DFT results

Q: What does r²SCAN give for the 12 O atoms (those within 4 Å of the defect) at an O vacancy (charge 0; the missing O was bonded to 3 Ga; nearest metals Ga at 1.4 Å, Ga at 1.6 Å, Ga at 2.6 Å, Ga at 3.3 Å and Ga at 3.3 Å) in amorphous Ga-Zn oxide (Ga:Zn = 5:1) (remark: not checked against measurements; a learned potential made the glass; includes a lasting rearrangement of the glass)?
A: The average O 1s XPS binding-energy shift (initial-state approximation, referenced to the same atoms without the defect) is -0.15 eV.